First-principles data

Task: estimate the RPBE on r²SCAN geometries result for the recoil ejection of Mo from the surface of pristine molybdenum (211) surface (kick along the outward normal to the Mo atom, which has 8 Mo-Mo bonds to the surface and is outermost, 0.97 nm² cell at 0 K) (remark: the same calculation in r2SCAN missed its lab check on differences between elements' cohesive energies).
Answer: frozen-atom removal energy (to take neutral Mo far away with every atom frozen) 6.62 eV

Task: estimate the transition-state theory on r²SCAN+rVV10 result for the reaction Ru(EtCp)(NC4H4) → Ru(EtCp)* + NC4H4* (Ru(EtCp)(NC4H4) = (ethylcyclopentadienyl)(pyrrolyl)ruthenium) at a full inhibitor layer of bis(dimethylamino)dimethylsilane (bound by SiMe2(NMe2)2 → SiC6H17N2* + ½ H2; 1.9 per nm²) on clean (0001) surface of ruthenium (1.57 nm² cell, gas at 10 Pa) (remark: not checked against measurements; from a constrained structure, not a true saddle; the inhibitors move aside, over an unknown barrier; the top may be a constrained point on the way into the layer; with estimated vibrations).
Answer: log10 of the prefactor of the reaction from the adsorbed state in s⁻¹ (250 °C) 12.6 and log10 of the rate constant of the reaction from the adsorbed state in s⁻¹ (250 °C) -2.4

Task: estimate the scalar-relativistic r²SCAN result for an isolated system of one neutral sodium atom and one neutral manganese atom (lowest electronic state found, spin-unrestricted).
Answer: net number of unpaired spins (0.45 Å apart) 2, net number of unpaired spins (0.5 Å apart) 2, net number of unpaired spins (0.6 Å apart) 2, net number of unpaired spins (0.7 Å apart) 2, net number of unpaired spins (0.8 Å apart) 2 and net number of unpaired spins (0.9 Å apart) 2

Q: What does DFT (PBEsol) give for the band of the rock of CH3 bonded to N (the highest in wavenumber of 3 such; one mode per cell) at the reacting site after the step O-H* + SiMe2(NMe2)2 → O-SiMe2(NMe2)* + HNMe2 on hydroxylated m-HfO2(-111) with 2.3 terminal and 2.3 bridging OH groups per nm² (1.3 nm² cell) (remark: not checked against measurements; the product may have lower forms)?
A: The infrared intensity (per cell, field normal to the surface) is 3.1 km/mol.

Q: What does rev-vdW-DF2 give for an ordered monolayer of the alkyne C12H5F17 (R-C≡CH → RCC* + ½ H2, R = 1H,1H,2H,2H-perfluorodecyl) on pristine (110) facet of W (2.36 molecules per nm², 1 per cell) (remark: this kind of calculation missed its lab check)?
A: The monolayer thickness (from the uncoated surface's top atom to the molecules', not counting H) is 11.1 Å.

Q: What does r²SCAN ΔSCF on r²SCAN+rVV10 geometries give for a Hf atom (in a molecule with no bond to the surface; bonded to 3 N and 5 C) of intact adsorbed HfCp(NMe2)3 on α-cristobalite SiO2(101) with 4.9 single silanols per nm² (coverage 0.61 per nm²) (remark: its lab check passed, but had no case like this; its calibration, in a metal, may not carry over; less sure for a transition metal in a compound)?
A: The core-level Hf 4f7/2 binding energy (from the vacuum level of the adsorbate-free surface, calibrated to one measured line) is 21.22 eV.

Task: estimate the LC-ωPBE-D3(BJ)/SMD//B3LYP-D4 result for aqueous Sc-O scission with F⁻ as the etching species (Sc(OH)F(H2O)-OSc(OH)2(H2O) cluster for Sc2O3) (3 further explicit waters, etchant at 1 mol/L, a path on which the metal first binds the new group) (remark: this method missed its lab check; the metal has fewer neighbors than in many solids, so may react far more easily than its film; the metal may hold too few waters; ωB97M-V's barriers on metals are below measured ones; forms with a further bridge, which can be much lower, were left out).
Answer: Gibbs energy barrier at 25 °C (largest rise from the reactants or any minimum reached first) 49.7 kJ/mol and log10 of the Eyring rate per bond in s⁻¹ (25 °C, 1 mol/L of etchant) 4.1

Task: estimate the r²SCAN with semicore states result for an In atom (bonded to 6 O at 2.07 to 2.31 Å) in In-Ga-Zn oxide (amorphous, 4:1:1 metal atomic ratio) (defect-free, quenched sample 1) (remark: such values missed their lab check, which had only other elements; a learned potential made the glass).
Answer: quadrupole coupling C_Q of ¹¹⁵In -214 MHz

Q: What does r²SCAN+rVV10 with PBEsol's Born charges and ε∞ give for Be-doped rock-salt MgO (3 Be replacing Mg in 16 formula units) (lowest arrangement found, stress-free, space group Cm, pseudocubic axes a ≤ b ≤ c, single domain at 0 K and fixed strain) (remark: this method missed its lab check; r2SCAN+rVV10 misses the rise in permittivity seen in real (Be,Mg)O films)?
A: The mean static permittivity is 9.13, the static permittivity along a is 9.14, the static permittivity along b is 9.12 and the static permittivity along c is 9.12.

Task: estimate the B2GP-PLYP-D3(BJ)//ωB97X-D3(BJ) result for the polar dissociation of an isolated Ir(SiH3)(CO)4 molecule to Ir(SiH3)(CO)3⁻ and CO⁺ by electron impact (remark: not checked against measurements).
Answer: thermochemical threshold energy at 0 K 13.28 eV

Task: estimate the HSE06 on r²SCAN geometries result for an In atom (neighbours O at 2.05, 2.15, 2.19, 2.19, 2.35 and 2.64 Å; nearest metal Ga at 3.04 Å; 3.16 Å from the defect) at interstitial H (charge +1; as a hydroxyl; nearest metals In at 2.5 Å, In at 2.7 Å, In at 2.7 Å, Ga at 2.8 Å and Ga at 2.9 Å) in a-In-Ga-O (cation ratio In:Ga = 3:1) (remark: such values missed their lab check, which had only other elements; a learned potential made the glass; includes a lasting rearrangement of the glass).
Answer: quadrupole coupling C_Q of ¹¹⁵In 348 MHz and field-gradient asymmetry η 0.71

Q: What does ωB97M-V//r²SCAN+rVV10 give for the reaction InCl2* + F* + HCl(g) → InCl3* + HF(g) at a top In atom (originally bonded to 3 O and 3 F) on bixbyite-structure In2O3(111) fluorinated to 3.4 F per nm² (1.78 nm² cell) (remark: not checked against measurements; a state may be metastable)?
A: The reaction energy of the ligand's uptake is -0.33 eV.